Calculated properties

[DFT (r2SCAN)] RuGe₂ (C2/m, No. 12): hydrostatic pressure coefficient of the energy gap = 6.7 meV/GPa, calculated volume deformation potential of the band gap aV = -0.96 eV, calculated dE_g^dir/d ln V = -2.05 eV, bulk modulus B = 143 GPa
[DFT (r2SCAN)] Hf₂TiNbO (P4/mmm, No. 123): principal EFG component Vzz at the O site = -1.56 ×10²¹ V/m², EFG asymmetry parameter η at the O site = 0.00, O NQCC (absolute value) = 0.965 MHz, frequency of the uppermost O NQR line = 0.289 MHz
[r2SCAN+rVV10] Mg₂CdBr₆·12H₂O (R3̄, No. 148): 4p orbital population per Br atom (occupied states) = 5.6, band center ε_4p − E_VBM of occupied Br states = -0.69 eV
[DFT (r2SCAN)] Ni₂S (Cmc2₁, No. 36): σ_abs/V for a small spherical nanoparticle in water at λ = 400–700 nm = 15 μm²/μm³, σ_abs/V for a small spherical nanoparticle in water at λ = 700–1350 nm = 6.9 μm²/μm³